Q: What does r2SCAN+rVV10 give for a trigonal BaMg2P2(0001) slab in #164 (Mg-terminated, with P beneath)?
A: The specific surface energy is 0.89 J m-2.

Q: What does HSE06 hybrid DFT give for triclinic HgTcBr4 in #2?
A: The theoretical monolayer band gap is 1.73 eV.

Q: What does r2SCAN meta-GGA give for a tetragonal MgZnO2(102) slab in #122 (MgZnO2-terminated, with MgZnO2 beneath)?
A: The Δz of surface O (positive away from the slab center) is -0.02 angstrom, the Δz of surface Mg (positive away from the slab center) is -0.13 angstrom and the Δz of surface Zn (positive away from the slab center) is -0.24 angstrom.

Q: What does r2SCAN meta-GGA give for an orthorhombic Y3Cu4Si4(001) slab in #71 (YSi2-terminated, with Y beneath)?
A: The vacuum work function is 4.20 eV.

Q: What does r2SCAN+rVV10 with HSE06 band edges give for interstitial Se in Mg2Al2Se5 in P-3m1 (in the growth that favours it most)?
A: The formation energy for EF in the middle of the band gap is 2.18 eV.

Q: What does r2SCAN+rVV10 with HSE06 band edges give for Zr_La in orthorhombic TlLaGeSe4 in #61?
A: The ZPL energy for hole capture by the 0 charge state is 1.44 eV, the dFC (hole capture, initial charge state 0) is 0.20 eV, the average vibrational quantum for hole capture by a center of charge 0 is 19 meV, the Huang–Rhys factor (lower bound) for hole capture in the 0 charge state is 10.9, the classical hole capture barrier (q = 0) is 1.90 eV and the emission peak energy for radiative hole capture in charge state 0 is 1.24 eV.

Q: What does r2SCAN+rVV10 with HSE06 band edges give for H_i in cubic Ga4Sb3As in #215 (in the growth that favours it most) (remark: further charges may be stable)?
A: The formation energy for EF in the middle of the band gap is 1.82 eV.

Q: What does r2SCAN+rVV10 give for a chemically disordered alloy of Pb0.636Sn0.364S in #225?
A: The formation energy from the elements is -0.58 eV/atom.

Task: estimate the r2SCAN+rVV10 result for a hexagonal Cs3In2Br9(10-10) slab in #194 (terminated by half a layer of Cs, with Br beneath).
Answer: specific surface energy 0.16 J m-2

Q: What does r2SCAN+rVV10 give for orthorhombic calcium tellurite (CaTeO3) in #29?
A: The exfoliation energy per unit area is 22.6 meV/Å^2, the energy of exfoliation is 59 meV/atom and the ionisation energy I of the free-standing layer is 5.97 eV.

Task: estimate the r2SCAN with HSE06 band edges result for F on O's site in CaCrO4 in I41/amd.
Answer: emission linewidth at 300 K for hole capture by the 0 charge state 0.65 eV

Task: estimate the r2SCAN+rVV10 result for the (001) surface of BiGe4Te5 in Immm (ending in half a plane of BiTe over Ge).
Answer: vacuum work function 4.01 eV